Calculated properties

We ran rev-vdW-DF2 on the band of the Si-O stretch of OH bonded to Si (2 modes per cell) at the reacting site after the step Hf-O-H* + InMe3 → Hf-O-InMe2* + CH4 (earlier: HfCl4 binds at O-H and loses Cl as HCl, then H2O replaces the grafted group's Cl with OH, releasing HCl (three times)) on α-cristobalite SiO₂(101) slab bearing 4.9 single silanols (≡Si-OH) per square nanometer of surface (1.6 nm² surface cell) (remark: not checked against measurements; the product may have lower forms) and found that its surface-normal component of the infrared intensity per cell is 99 km/mol. When indium arsenide (No. 216) ((111)[1̄1̄2] shear loading, all other σij = 0) is calculated with DFT (r2SCAN), the effective elastic constant of the slowest sound wave at shear strain γ = 28% is 0.9 GPa. We ran RPBE on r2SCAN geometries on Nb on W's site in amorphous WSi2 (mean over sites) (remark: not checked against measurements; a learned potential made the glass) and found that its substitution energy with bulk Nb and bulk W as reference states is -0.59 eV. When the oxidative addition reaction RhCl₃ + CH₃CH₂I → Rh(C₂H₅)Cl₃I in the gas phase is calculated with PW6B95-D3(BJ)//ωB97X-D3(BJ) (remark: the same calculation in ωB97M-V missed its lab check on activation energies; a ground state's spin is unsure; backside and radical paths weren't searched), the 298 K activation enthalpy for the singlet channel measured from the separated-reactant asymptote is 15.7 kJ/mol. When a Br atom (bonded to O and Zr of the surface) of reacted Br2 (split into Br (on Zr) and Br (on O and Zr)) on clean (1̄11) face of ZrO₂ in the monoclinic phase (surface coverage 0.75 nm⁻²) is calculated with r2SCAN ΔSCF on r2SCAN+rVV10 geometries (remark: not checked against measurements; other products may be lower; less sure, as electrons probably drifted into a level that the hole pulls down), the Br 3d5/2 core-electron binding energy shift (ΔCEBE) relative to Br bound to Br in an isolated Br₂ molecule is -1.74 eV and the final-state contribution to the Br 3d5/2 core-level shift relative to Br bonded to Br in gas-phase Br₂ is -2.07 eV. When cubic SrTiO₃ (Pm-3m) with Ce at 12.5% of the Ti positions and a dopant density of 2.1 × 10²¹ /cm³ (periodically doped with neutral impurities, r2SCAN cell parameters from before doping, excluding SOC) is calculated with TASK on r2SCAN geometries (remark: not checked against measurements; forms that distort the whole host were lower), the calculated in-gap impurity band centroid above the valence band edge is 0.06 eV, the calculated lower edge of the in-gap impurity band relative to the VBM is -0.40 eV, the calculated high-energy edge of the impurity band in the forbidden gap, measured from the top of the valence band is 0.19 eV, the occupied fraction of the impurity-derived gap states is 100 %, the Ce character of the in-gap impurity band is 12 % and the contribution of the atoms neighboring Ce to the in-gap impurity band is 46 %. When gas-phase e⁻ + GeF(hmds) → [GeF]⁺ + hmds + 2 e⁻ (dissociative electron-impact ionization) (hmds: bis(trimethylsilyl)amido) is calculated with ωB97M-V//ωB97X-D3(BJ) (remark: not checked against measurements), the thermochemical threshold Eth(0 K) is 11.46 eV. We ran r2SCAN+rVV10 on a rearranged form of bare C54-TiSi2(001), after adsorbing 30.6 F per nm² (1.57 nm² cell) (remark: a rebuilt layer, which a real surface needn't reach) and found that its vacuum level relative to the Fermi level is 5.63 eV and its Δφ vs. the unmodified surface is 1.12 eV. When an O vacancy near the Al₂O₃/As-terminated In₀.₅Ga₀.₅As(001) interface (2.8 Å into the amorphous Al2O3 from interface 1, the upper As-terminated (001) face of In0.5Ga0.5As against Al2O3, total charge 0, reaction: the O vacancy + H2 → 2 H on its cations) is calculated with DFT (r2SCAN) (remark: one path at one site in one model; not checked against measurements), the Ea (forward) is 0.95 eV, the Ea,rev is 1.74 eV and the ΔE = E_final − E_initial is -0.79 eV. When (Pb, Ta) co-doped TiO₂ in the α-PbO₂ structure (1 Pb and 2 Ta on Ti sites per 16 f.u.) (most stable arrangement identified, P1 cell fully relaxed at 0 GPa) is calculated with HSE06 on r2SCAN+rVV10 geometries (remark: not checked against measurements; the α-PbO2-type cell is partly reconstructed; the α-PbO2-type cell's phonons weren't tested), the calculated band gap Eg is 2.39 eV. When the wet chemical oxidation of the Si-Si bond in silicon (cluster model SiH₂(SiH₃)-SiH₃) by aqueous HO₂⁻ (stepwise oxidation mechanism, 6 additional explicit waters, etchant concentration 1 mol/L) is calculated with ωB97M-V/C-PCM//B3LYP-D4 (remark: this method missed its lab check), the G_rel of the reactant complex (RC) at 25 °C, with the infinitely separated reactants set to zero is 29.6 kJ/mol, the Gibbs free energy of the first transition state (Si-O bond formation) relative to the separated reactants at 25 °C is 32.9 kJ/mol, the Gibbs energy of the uncleaved intermediate referenced to infinitely separated reactants at 25 °C is 20.1 kJ/mol, the TS2 free energy at 25 °C referenced to infinitely separated reactants (Si-O bond making, Si-Si and O-O bond breaking) is 55.3 kJ/mol and the product-complex free energy at 25 °C, referenced to the free reactants is -498.0 kJ/mol. We ran RPBE ΔSCF on r2SCAN+rVV10 geometries on a C atom (in C12H30MoN4; bonded to 3 H and C; one of 6 alike) of reacted Mo(NtBu)2(NMe2)2 (split into C10H24MoN3 (on W) and C2H6N (on W)) on bare W(110) slab (surface coverage 0.67 nm⁻²) (remark: not checked against measurements; other products may be lower) and found that its core-level C 1s binding-energy shift (relative to C bonded to 3 H and C in gaseous Mo(NtBu)2(NMe2)2, after adding the adsorbate-free surface's work function) is -0.80 eV. We ran optB88-vdW//rev-vdW-DF2 on Si3H8 adsorbed on Ru/Si-terminated CsCl-type RuSi(110) precovered with 6.2 CO per nm² (supercell area of 0.97 nm²) (remark: the same calculation in rev-vdW-DF2 missed its lab check on clean surfaces; it may split as it lands; an adsorbate has partly split) and found that its adsorption energy relative to that on the clean surface (positive = destabilized) is 2.39 eV. When isolated Nb atom on a suspended pristine 1T-HfSe₂ monolayer is calculated with RPBE on r2SCAN+rVV10 geometries (remark: not checked against measurements; may not be converged), the permeation barrier across the sheet, referenced to the landing site is 1.75 eV. When O migration toward the Si-terminated (101̄2) face of NbSi₂ from below (1.0 at./nm² of O, subsurface-to-surface migration between the most stable sites, starting depth up to 2.15 Å) is calculated with rev-vdW-DF2 + harmonic transition-state theory (remark: not checked against measurements; the saddle leads to a state with a displaced host atom), the log₁₀[k(200 °C)/s⁻¹] is 10.7, the log₁₀[k(300 °C)/s⁻¹] is 11.1 and the log₁₀[k(400 °C)/s⁻¹] is 11.4. We ran DFT (r2SCAN) on an interstitial Y solute atom in amorphous Si:H with c_H = 10 at.% (q = +2, EF = Eg/2 above the VBM, average of the lowest-energy sites of all cells) (remark: not checked against measurements; a learned potential made the glass; charge or spin leaves the guest in some cells; the glass settled further in some cells) and found that its solution energy with bulk yttrium as the reference state is -1.00 eV and its solution energy referenced to the isolated Y atom is -5.11 eV. We ran r2SCAN on HSE06 geometries on Si on Al's site next to interstitial N in wurtzite AlN (P63mc) (charge +1, spin 1/2, about Cs symmetry, nucleus: Al with 5 N at 1.90 to 2.17 Å, 2.17 Å from the atom with the most spin) (remark: the isotropic part lacks core polarization) and found that its a_iso(²⁷Al) is -6.67 MHz and its ²⁷Al anisotropic hyperfine constant b (A∥ = a + 2b) is 0.41 MHz. We ran hybrid DFT (HSE06) on a tungsten-on-hafnium substitution paired with an aluminum-on-zirconium substitution in ordered Hf₀.₅Zr₀.₅O₂ (No. 7) (polar orthorhombic phase, Hf and Zr in alternate (001) planes, charge -1, spin 1, about C1 symmetry, nucleus: Hf with 7 O at 2.05 to 2.25 Å, 3.53 Å from the atom with the most spin) and found that its Voronoi spin population of the atom is 0.003 electrons and its d-orbital spin population in the atom's PAW sphere is 0.002 electrons. We ran r2SCAN+rVV10 on a free-standing rutile (P42/mnm) SnO₂(110) slab with 6 cation layers (p(2×1), clean surfaces, 1 Ge on Sn sites per 43 Å², dopants in the top cation layer) (remark: not checked against measurements) and found that its average change in bond vectors upon doping, cation layer 1 counted from the surface near the dopants is 0.09 angstrom, its average change in bond vectors upon doping, cation layer 2 counted from the surface near the dopants is 0.02 angstrom, its average change in bond vectors upon doping, cation layer 3 counted from the surface near the dopants is 0.01 angstrom, its average change in bond vectors upon doping, cation layer 4 counted from the surface near the dopants is 0.00 angstrom, its average change in bond vectors upon doping, cation layer 5 counted from the surface near the dopants is 0.00 angstrom and its average change in bond vectors upon doping, cation layer 6 counted from the surface near the dopants is 0.00 angstrom. We ran hybrid DFT (HSE06) on interstitial nitrogen near the interface of SiO₂ on Si₃N₄ (1.7 Å from interface 1 in a-SiO₂, bonded to 3 Si for q = +1 and to 2 Si for q = -3) (remark: one site in one model; a metastable level; includes a wider rearrangement of the stack; the defect moves or rebonds away from this site; not converged with the cell's size; its depth differs with its charge; this method missed its lab check; includes rebonding) and found that its offset ΔQ of the potential energy minima in the configuration coordinate diagram, -1/-2 is 12.1 amu^½ Å. When one impact of a neutral 15 eV Ar atom on reconstructed clean β-Si₃N₄(0001) (incidence angle 0° from the normal, aimed 0.1 Å from the highest Si, line passing an Si (0.6 Å below the top) at 0.10 Å and an N (at the top) at 1.66 Å, 0 K) is calculated with r2SCAN molecular dynamics (remark: not checked against measurements; one trajectory, not a mean), the final number of broken substrate bonds is 0.00. When B trapped at a vacancy in gold (No. 225) is calculated with r2SCAN+rVV10 on rescaled r2SCAN geometries (remark: not checked against measurements), the common logarithm of the vacancy content per matrix atom that puts half of the B in B–vacancy complexes at 100 °C is -3.1, the common logarithm of the vacancy content per matrix atom that puts half of the B in B–vacancy complexes at 400 °C is -2.0 and the common logarithm of the vacancy content per matrix atom that puts half of the B in B–vacancy complexes at 800 °C is -1.6. We ran r2SCAN+rVV10 + spin-orbit coupling on intralayer interstitial Nb in free-standing monolayer MoS₂ (2H phase) (remark: the same atoms are lower as another defect; such values missed their lab check) and found that its (0/-1) thermodynamic transition level above the valence band edge is 1.14 eV, its (0/-1) thermodynamic transition level below the conduction band edge is 0.59 eV and its CTL (0/-1) w.r.t. vacuum is -4.98 eV. We ran DFT (r2SCAN) on an O atom (bonded to 2 Ga and 1 Zn; 2.70 Å from the defect) at interstitial H (charge -1; as a hydroxyl; nearest metals Zn at 2.5 Å, Ga at 2.5 Å, Ga at 2.6 Å, Ga at 2.6 Å and Ga at 2.8 Å) in amorphous gallium zinc oxide with an atomic Ga:Zn ratio of 5:1 (remark: such values missed their lab check; a learned potential made the glass; metals trap two of the electrons) and found that its oxygen-17 quadrupolar coupling C_Q is 5.85 MHz and its quadrupolar asymmetry is 0.57.